Calculated properties

antimony at the Σ9 (221)[1-10] symmetric tilt grain boundary in bcc molybdenum (solute on the Mo site 0.8 Å away from the interface plane, boundary area of 0.89 nm² per solute atom) was studied in r²SCAN (remark: this method missed its lab check), where its E_seg vs. substitutional solute in bulk Mo (E_seg < 0: segregation favored) equals -0.90 eV.